Computed values

magnesium mercury telluride (MgHgTe₂) [No. 122], (110)-oriented surface, 11.4 Å thick by hybrid DFT (HSE06) -> calculated smallest direct gap 2.084 eV
TaNb₃As₂P₂ [No. 8] by DFT (PBEsol) (remark: without LO-TO splitting) -> top zone-centre optical mode 400 cm^-1
W₃MoGe₂Si₆ [No. 12] by DFT (r2SCAN) -> formation energy per atom -0.23 eV/atom
Cd₇HgS₆Te₂ [No. 156], P_S (site 1 of 6), sublattice concentration 1/18 by DFT (PBEsol) -> substitution energy E_sub 2.00 eV
Cs₂HfBr₂Cl₃I [No. 42] by DFT (r2SCAN) -> transverse elastic wave velocity in the polycrystal 1.194 km/s, Debye characteristic temperature from elastic data 119.2 K
Hf₃C₂Si [No. 194], Mo_Hf (3-fold site), sublattice concentration 1/18 by DFT (r2SCAN) -> density of states within about 0.4 eV of the Fermi energy 0.276 states/eV per atom
Cu3AsSe4 [P-43m], P substituting for As, 1 in 8 by DFT (r2SCAN) -> substitution energy E_sub 0.11 eV
Pt7Pd2 [P-31m], (0001) surface, 20.3 Å film by MS-PBEl (remark: doubtful: it includes the strain energy of another functional's geometry) -> surface energy γ 1.64 J/m^2
(001) intermetallic NiTi surface [No. 11], 4.6 Å thick by DFT (PBEsol) -> surface energy γ 1.96 J/m^2
(0001) intermetallic CrPd₃Cu₃ surface [No. 176], 4.4 Å thick by hybrid DFT (HSE06) (remark: not the ground state; doubtful: it includes the strain energy of another functional's geometry) -> surface energy γ 1.24 J/m^2
(101) intermetallic Ba₄Sr₄Ca₅ surface [No. 87], 11.0 Å thick by hybrid DFT (HSE06) -> E_vac − E_F 2.52 eV
chromium tin oxide (CrSnO₄) [No. 119], (100)-oriented surface, 5.7 Å thick by DFT (r2SCAN) -> magnetic moment 0.33 Bohr magnetons per atom
calcium scandium copper selenide (CaScCuSe₃) [No. 11] by MACE-MPA-0 (machine-learned potential) -> lowest ω_opt(Γ) (< 0 if imaginary) 55.22 cm^-1
langasite Ba₃Fe₃Si₂NbO₁₄, B_Si, sublattice concentration 1/4 by DFT (PBEsol) (remark: not the ground state) -> calculated largest energy gap near the Fermi level 0.535 eV, calculated gap between the highest occupied and lowest unoccupied levels 0.000 eV
magnesium cadmium zinc oxide (MgCdZn₂O₄) [No. 119], (100)-oriented surface, 4.4 Å thick by hybrid DFT (HSE06) -> E_vac − E_CBM 3.28 eV
yttrium gallium tin germanide (Y₂GaSnGe) [No. 11], Cd_Ga, sublattice concentration 1/6 by DFT (PBEsol) -> substitution energy E_sub 1.01 eV
CaLa2ZrO6 [R-3], (10-10) surface, 3.4 Å film by hybrid DFT (HSE06) -> calculated band gap E_g 3.97 eV
(100) intermetallic W₇Ag surface [No. 65], 4.7 Å thick by DFT (PBEsol) -> density of states within about 0.2 eV of the Fermi energy 0.772 states/eV per atom
Cd₆SSe₂Te₃ [No. 21] by WC -> calculated largest energy gap near the Fermi level 0.371 eV, calculated gap between the highest occupied and lowest unoccupied levels 0.371 eV
(110) intermetallic ZrNb₄Mn₅ surface [No. 123], 4.3 Å thick by DFT (PBEsol) -> spin polarisation of the electronic states near the Fermi level -32.31 %, largest on-site spin moment 1.716 μB
magnesium lead tin telluride (MgPb₃Sn₂Te₆) [No. 2], Bi_Te (next to 3 Pb and 3 Sn), sublattice concentration 1/18 by PET-OMAD-S (machine-learned potential) -> substitution energy E_sub 1.00 eV
intermetallic Ca₄RhPd₃ [No. 123], V_Pd⁰ (site 2 of 3), 32-atom simulation cell, with respect to the elemental phases by DFT (PBEsol) -> E_f 0.97 eV
La2VIr4Si3 [P-4m2], Ge substituting for Si (5-fold site), 1 in 9 by vdW-DF2 (remark: doubtful: it includes the strain energy of another functional's geometry) -> substitution energy E_sub 0.76 eV
intermetallic CoNi₃ [No. 12] by DFT (PBEsol) -> magnetic moment 0.87 Bohr magnetons per atom; vs experimental value: Co0.25Ni0.75 (alloy, fcc, Fm-3m): saturation moment per atom 0.876 μB (298 K)
A15 V₃Pt, Bi_V, sublattice concentration 1/24 by DFT (r2SCAN) -> cell parameter a 4.824 angstrom, average bond length at the dopant site (14 nearest neighbors) 2.892 angstrom, relative change in mean atomic volume 2.569 %
(101̄0) intermetallic Hf₂TiAl₃ surface [No. 194], 4.6 Å thick by r²SCAN+SOC -> E_vac − E_F 3.95 eV
Pb₇Ge₅O₁₆ [No. 6] by mBEEF (remark: doubtful: it includes the strain energy of another functional's geometry) -> ΔE_mix vs. P42/mbc Pb₃O₄ and P42/mbc Ge₃O₄ 154.1 meV/atom
CaAuBi [F-43m], (110) surface, 14.5 Å film by DFT (PBEsol) -> E_vac − E_F 3.46 eV
YInV2O8 [I-4m2], (100) surface, 3.5 Å film by HISS -> E_vac − E_CBM 4.35 eV
MgCd3Zn2S6 [P31m], (10-10) surface, 6.0 Å film by vdW-DF-cx (remark: doubtful: it includes the strain energy of another functional's geometry) -> surface energy γ 0.57 J/m^2
intermetallic MoZn₃ [No. 221], Cᵢ⁰, zinc-rich, 32 atoms/cell by DFT (LDA) (remark: doubtful: it includes the strain energy of another functional's geometry) -> E_f 1.47 eV
cotunnite HfO₂, In_Hf, sublattice concentration 1/8 by OFR2 (remark: doubtful: it includes the strain energy of another functional's geometry) -> substitution energy E_sub 7.89 eV